Q: What does SevenNet-l3i5 (machine-learned potential) give for Al₄AuAg₃O₈ [Imm2]?
A: The formation energy is -1.9 eV per atom.

Task: estimate the HSE result for the point defect As_Ga⁰ (next to 1 As and 3 P) in Ga₂In₅P₆As [R3m] (cell size N_atoms = 42).
Answer: calculated widest gap near the Fermi level 0.662 eV and calculated gap between filled and empty levels 0.662 eV

Task: estimate the r²SCAN result for a (001)-oriented surface of rock-salt neptunium monoantimonide (12.2 Å thin film).
Answer: net magnetic moment 2.0 μB per atom

Q: What does vdW-DF2 give for the point defect Ge_O (site 2 of 2) in Ni₄SrO₈ [R3̄m] (on 1 of 16 sublattice sites) (remark: doubtful: it includes the strain energy of another functional's geometry)?
A: The substitution energy is -0.3 eV.

Q: What does PET-OMat-S (machine-learned potential) give for GaCu₃Au₃ [P6₃/m]?
A: The volume is 15 Å³ per atom.

Task: estimate the HSE12 result for V₂LiNaSe₃S [C2/m] (remark: doubtful: it includes the strain energy of another functional's geometry).
Answer: energy of mixing from NaLiV2S4 and NaLiV2Se4 in the P-3m1 structure 9.019 meV/atom

Task: estimate the WC result for the point defect Pb_Pt (site 2 of 2) in Ni₅Pt₃ [C2/m] (on 1 of 9 sublattice sites).
Answer: density of states within about 0.4 eV of the Fermi level 1.427 states/eV per atom, spin polarisation near the Fermi level -53.98 %, net spin moment of the cell 11.22 μB and largest spin moment on one atom 0.723 μB

Task: estimate the r²SCAN result for a (010)-oriented surface of RbGeF₂Cl [P2₁/m] (12.0 Å thin film).
Answer: ionization potential 6.1 eV

Task: estimate the r²SCAN result for Ga₂Ca₃Ge₂ [Immm].
Answer: lattice constant a 4.077 Å, lattice constant b 4.514 Å, lattice constant c 18.24 Å, density 4.007 g/cm³, mean distance to the nearest neighbour 2.757 Å and shortest distance between two atoms 2.408 Å

Task: estimate the PET-OMat-S (machine-learned potential) result for B₄Si₄Ge₄As₃P [P2].
Answer: shear modulus (Hill average) 73.27 GPa, Young's modulus (Hill average) 176.7 GPa, highest zone-centre vibration of the computed cell 722.4 cm⁻¹, energy of mixing from BSiGeAs and BSiGeP in the P-4 structure 4.629 meV/atom, Poisson's ratio (Hill average) 0.206 and Vickers hardness (empirical estimate) 11.06 GPa

Task: estimate the GGA-PBEsol result for a (100)-oriented surface of Ir₂TaScCa [I4̄m2] (4.3 Å thin film).
Answer: density of states within about 0.2 eV of the Fermi level 1.082 states/eV per atom

Q: What does GGA-PBEsol give for In₅Ge [Cmmm]?
A: The volume is 24 Å³ per atom.

Q: What does GGA-PBEsol give for a (101̄0)-oriented surface of InAuSc [P6₃/mmc] (4.1 Å thin film)?
A: The density of states within about 0.2 eV of the Fermi level is 0.612 states/eV per atom.

Task: estimate the HSE result for CoTiSi₄ [R3̄m] (remark: doubtful: it includes the strain energy of another functional's geometry).
Answer: formation energy -0.3 eV per atom

Q: What does r²SCAN give for PtPdNb₂Ge₂ [Pmc2₁]?
A: The density is 10.99 g/cm³, the mean distance to the nearest neighbour is 2.538 Å, the lattice constant a is 3.857 Å, the lattice constant b is 7.586 Å, the lattice constant c is 6.535 Å and the mean distance from Pt to its 4 nearest neighbours is 2.502 Å.

Q: What does HISS give for a (110)-oriented surface of InAgAu [I4mm] (4.5 Å thin film)?
A: The calculated band gap is 0.0 eV.